Computed values

Formula  System  Method  Remark  Result
amorphous InGaZnO4 of low density (4.75 g/cm³)  Zn atom (bonded to 4 O at 1.88 to 2.05 Å), defect-free, quenched sample 4  HSE06 on r2SCAN geometries  such values missed their lab check; a learned potential made the glass  quadrupole coupling C_Q of ⁶⁷Zn -17.0 MHz
fluorine incorporated in place of oxygen in the amorphous Ga₂O₃ network  at an O site originally bonded to Ga at 1.85 Å, Ga at 1.85 Å, Ga at 1.96 Å, Fermi level at the conduction band minimum, against ½F2 and ½O2  HSE  a learned potential made the glass; not checked against measurements; one site in one model; the ion has left its site, so it's more like an interstitial near a neutral vacancy  formation energy (charge -1) -0.49 eV